Calculated properties

At the r2SCAN+rVV10 with HSE06 band edges level, R3m InSe(0001) on R-3m RbHoSe2(0001) (remark: 4f levels left out) shows a band offset VBM(film) − VBM(substrate) of -1.15 eV and a band offset CBM(film) − CBM(substrate) of -2.59 eV.
At the HSE06 with r2SCAN's spin-orbit shift level, CaI2 on GeSe shows a calculated bandgap of the bottom layer of 1.82 eV and a calculated bandgap of the top layer of 4.65 eV.